Calculated properties

ZnIn6Al2SnN10 (space group P21), neutral N vacancy, N-rich | DFT (r2SCAN) | formation energy 0.9 eV
Ti3CuAu2 (space group No. 129), neutral Cu vacancy, Cu-rich limit | DFT (r2SCAN) | formation energy 1.5 eV
Hf3Pt2CuInSn2 (space group No. 44), neutral Cu vacancy, Cu-rich limit | DFT (r2SCAN) | formation energy 2.3 eV
Hf26Nb2Mo4C19N13 (space group No. 123), neutral N vacancy, N-rich limit | DFT (r2SCAN) | formation energy 0.4 eV
Li3Ni2Al3O8 (space group No. 12), neutral O vacancy, O-rich limit | r2SCAN+U | formation energy 6.0 eV
Nb2Mo3O14 (space group No. 31), neutral O vacancy, O-rich limit | DFT (r2SCAN) | formation energy 2.4 eV
La2TiVO6 (space group No. 14), neutral O vacancy, O-rich limit | DFT (r2SCAN) | formation energy 5.9 eV
defect chalcopyrite HgIn2Se4, neutral In vacancy, In-rich limit | r2SCAN+rVV10 | formation energy 3.6 eV
Be4ThN4 (space group I41/amd), neutral N vacancy, N-rich | DFT (r2SCAN) | formation energy 4.0 eV
Tl16La7UCl40 (space group No. 8), neutral Cl vacancy, Cl-rich limit | r2SCAN+rVV10 | formation energy 4.1 eV
Ni4Pd2In2N (space group P4/mmm), neutral N vacancy, N-rich | DFT (r2SCAN) | formation energy 0.5 eV
ScPdSn (space group No. 216), neutral Sn vacancy, Sn-rich limit | DFT (r2SCAN) | formation energy 2.8 eV
RbKW2O6 (space group No. 225), neutral O vacancy, O-rich limit | DFT (r2SCAN) | formation energy 6.3 eV
HfTa2Nb2W12Os2 (space group No. 65), neutral Nb vacancy, Nb-rich limit | DFT (r2SCAN) | formation energy 4.0 eV
Rb5Ba3WSb3O16 (space group No. 1), neutral O vacancy, O-rich limit | DFT (r2SCAN) | formation energy 2.2 eV
TlTaO4 (space group No. 13), neutral O vacancy, O-rich limit | DFT (r2SCAN) | formation energy 2.8 eV
FeRh2Cu (space group No. 225), neutral Fe vacancy, Fe-rich limit | DFT (r2SCAN) | formation energy 2.6 eV
Cd3(BO3)2 (space group No. 58), neutral O vacancy, O-rich limit | DFT (r2SCAN) | formation energy 4.5 eV
Be3AsN (space group No. 221), neutral N vacancy, N-rich limit | DFT (r2SCAN) | formation energy 3.5 eV
TaWGaB2 (space group No. 59), neutral Ga vacancy, Ga-rich limit | DFT (r2SCAN) | formation energy 0.8 eV
SrCa2MoO6 (space group No. 2), neutral O vacancy, O-rich limit | DFT (r2SCAN) | formation energy 4.9 eV
delafossite LuAgO2 (space group R-3m), neutral O vacancy, O-rich | DFT (r2SCAN) | formation energy 4.7 eV
Sr10Fe5WMo4O30 (space group No. 2), neutral O vacancy, O-rich limit | r2SCAN+U | formation energy 4.2 eV
Sc3NiPt2 (space group No. 164), neutral Ni vacancy, Ni-rich limit | DFT (r2SCAN) | formation energy 0.5 eV